Computed values

Crystal & System & Method & Remark & Result \\
\hline
bare RuO2(110) & ordered monolayer of the phosphonic acid C6H7O3P (R-PO(OH)2 → RPO3H* + H*, R = phenyl, H* on a surface anion), 3.4 molecules per nm², 2 per cell & rev-vdW-DF2 & not checked against measurements; r2SCAN+rVV10's magnetism here may be an artefact & Φ_bare 5.68 eV \\
a regular Ge-O bond near the interface of HfO2 on Ge(001) & 0.0 Å into the Ge from interface 1, the upper (001) face of Ge against HfO2, total charge 0, reaction: Ge-O + H2 → Ge-H + H-O & HISS & one path at one site in one model; the bonds that change differ from those named; an end point may not be fully relaxed; the path dips below its start; the path dips below its end; not checked against measurements & EFS − EIS 0.11 eV \\